| crystal | case | theory | remark | charge state stable for all Fermi levels in the Si band gap [e] |
|---|---|---|---|---|
| O vacancy adjacent to the Si(001)/SiO2 interface in model 2 | site in the amorphous SiO2 film, 0.2 Å off interface 1, CN = 2 (Si) | TASK | one site in one model; shallow levels aren't counted | 0.00 |
| O vacancy near the interfaces of HfO2 over SiO2 on Si(001) | within the amorphous HfO2 layer, at a distance of 3.5 Å from its first boundary with SiO2 (interface 2), site with 3 nearest-neighbor Hf | HISS | one site in one model; shallow levels aren't counted; the defect moves or rebonds away from this site; a lower structure may be missing | 2 |
| silicon dangling bond with three silicon neighbors after fluorine addition, close to the interface of HfO2 with Si(001) | 0.7 Å inside the Si from interface 2, where its bottom (001) surface meets HfO2 | DFT-HSE06 | one site in one model; shallow levels aren't counted; a lower structure may be missing; the passivant also bonds to other atoms | 0.00 |
| N dangling bond (backed by two Si) with S in place of the N near the interface of Si4O5N2 on Si(001) | d_int = 3.7 Å (in a-Si4O5N2, from interface #2) | DFT-r2SCAN | one site in one model; shallow levels aren't counted | 0.00 |